Computed values

Within DFT (r2SCAN), LaCoIn4 (Pmma) is found to have a 5d orbital population per La atom (occupied states) of 2.2, a centroid of the occupied La 5d PDOS (EF = 0) of -2.47 eV, a 4f orbital population per La atom (occupied states) of 0.2, a centroid of the occupied La 4f PDOS (EF = 0) of -1.49 eV, a 3d orbital population per Co atom (occupied states) of 8.0 and a centroid of the occupied Co 3d PDOS (EF = 0) of -1.79 eV.
Within DFT (r2SCAN), RuP4 (C2/c) is found to have a 4d orbital population per Ru atom (occupied states) of 7.4, a centre of gravity of the occupied Ru 4d states with respect to the top of the valence band of -2.70 eV, a 3p orbital population per P atom (occupied states) of 3.3 and a centre of gravity of the occupied P 3p states with respect to the top of the valence band of -4.72 eV.
MnCu3 (Pmmn) was studied in DFT (r2SCAN), where its 3d orbital population per Mn atom (occupied states) equals 5.6, its centroid of the occupied Mn 3d PDOS (EF = 0) equals -3.17 eV, its 3d orbital population per Cu atom (occupied states) equals 9.8 and its centroid of the occupied Cu 3d PDOS (EF = 0) equals -3.21 eV.
Within DFT (r2SCAN), Ba5Si3 (P4/ncc) is found to have a 5p orbital population per Ba atom (occupied states) of 6.0, a centroid of the occupied Ba 5p PDOS (EF = 0) of -14.11 eV, a 3p orbital population per Si atom (occupied states) of 4.1 and a centroid of the occupied Si 3p PDOS (EF = 0) of -1.30 eV.
La3Ag4Au2 (C2/m) was studied in DFT (r2SCAN), where its 5d orbital population per Au atom (occupied states) equals 9.6 and its centroid of the occupied Au 5d PDOS (EF = 0) equals -4.74 eV.
Within DFT (r2SCAN), Mn3PdP2 (Pmc21) is found to have a 3d orbital population per Mn atom (occupied states) of 5.6, a centroid of the occupied Mn 3d PDOS (EF = 0) of -3.32 eV, a 4d orbital population per Pd atom (occupied states) of 9.2, a centroid of the occupied Pd 4d PDOS (EF = 0) of -4.13 eV, a 3p orbital population per P atom (occupied states) of 4.1 and a centroid of the occupied P 3p PDOS (EF = 0) of -4.76 eV.
Within r2SCAN+rVV10, LiPbLaCl6 (P-31c) is found to have a 6s orbital population per Pb atom (occupied states) of 2.0, a centre of gravity of the occupied Pb 6s states with respect to the top of the valence band of -5.79 eV, a 6p orbital population per Pb atom (occupied states) of 1.2, a 5d orbital population per La atom (occupied states) of 1.5, a 4f orbital population per La atom (occupied states) of 0.2 and a centre of gravity of the occupied La 4f states with respect to the top of the valence band of -1.34 eV.
Within r2SCAN+rVV10, Ba3Sr3Sb2N2 (P63/mmc) is found to have a 2p orbital population per N atom (occupied states) of 4.8 and a centre of gravity of the occupied N 2p states with respect to the top of the valence band of -1.18 eV.
Within DFT (r2SCAN), Pt4AgB (C2/c) is found to have a 5d orbital population per Pt atom (occupied states) of 9.0, a centroid of the occupied Pt 5d PDOS (EF = 0) of -3.15 eV, a 4d orbital population per Ag atom (occupied states) of 9.8, a centroid of the occupied Ag 4d PDOS (EF = 0) of -4.27 eV, a 2p orbital population per B atom (occupied states) of 2.5 and a centroid of the occupied B 2p PDOS (EF = 0) of -5.76 eV.
Within DFT (r2SCAN), GdScSi (I4/mmm) is found to have a 3p orbital population per Si atom (occupied states) of 3.3 and a centroid of the occupied Si 3p PDOS (EF = 0) of -2.09 eV.
Within DFT (r2SCAN), Y5Ge2Bi (I4/mcm) is found to have a 6s orbital population per Bi atom (occupied states) of 1.6, a centroid of the occupied Bi 6s PDOS (EF = 0) of -11.48 eV, a 6p orbital population per Bi atom (occupied states) of 3.8 and a centroid of the occupied Bi 6p PDOS (EF = 0) of -3.10 eV.
La2Rh6SnB (R-3m) was studied in DFT (r2SCAN), where its 5s orbital population per Sn atom (occupied states) equals 1.3, its centroid of the occupied Sn 5s PDOS (EF = 0) equals -8.06 eV, its 5p orbital population per Sn atom (occupied states) equals 2.7, its centroid of the occupied Sn 5p PDOS (EF = 0) equals -3.01 eV, its 2p orbital population per B atom (occupied states) equals 2.3 and its centroid of the occupied B 2p PDOS (EF = 0) equals -4.56 eV.